Simulation summary

ScLi$_{2}$O$_{2}$F in P-3m1, oxygen vacancy
functional: the study of a defect (r2SCAN, against HSE06's band edges)
mid-gap defect formation enthalpy ΔH$_{f}$(V_O) under extreme oxygen-poor growth conditions: -0.80 eV

Cs$_{4}$Rb$_{8}$Cu$_{12}$SbO$_{32}$As$_{7}$ in R3m, oxygen vacancy
functional: the study of a defect (r2SCAN, against HSE06's band edges)
mid-gap defect formation enthalpy ΔH$_{f}$(V_O) under extreme oxygen-poor growth conditions: -0.48 eV

AlLaO$_{3}$ in Imma, oxygen vacancy
functional: the study of a defect (r2SCAN, against HSE06's band edges)
mid-gap defect formation enthalpy ΔH$_{f}$(V_O) under extreme oxygen-poor growth conditions: -1.20 eV

ilmenite-type MgGeO$_{3}$ in R-3, oxygen vacancy
functional: the study of a defect (r2SCAN, against HSE06's band edges)
mid-gap defect formation enthalpy ΔH$_{f}$(V_O) under extreme oxygen-poor growth conditions: 2.11 eV

TaLaO$_{4}$ in P2$_{1}$, oxygen vacancy
functional: the study of a defect (r2SCAN, against HSE06's band edges)
mid-gap defect formation enthalpy ΔH$_{f}$(V_O) under extreme oxygen-poor growth conditions: -1.59 eV